## Ba2CuAgC (space group No. 123)
DFT (LDA) results
heat of formation: 0.14 eV per atom

## HfRuCoGa (space group No. 216)
DFT-HSE06 results
heat of formation: -0.60 eV per atom